Computed values

Calculations on Al at the Mo(110)/TiN(111) coincidence interface with N-terminated TiN (preferred site, area per solute 0.98 nm², surface cell ratio 14:13, relative rotation 0.8°, residual TiN strain 0.2% / -2.7%) with r2SCAN (remark: an idealized interface, with no sites tried inside the TiN) yield a r_min(Al–Mo) measured from the solute of 2.69 angstrom, a Bader charge of solute Al of 1.05 e and a Voronoi atomic volume of segregated Al of 16.4 Å3.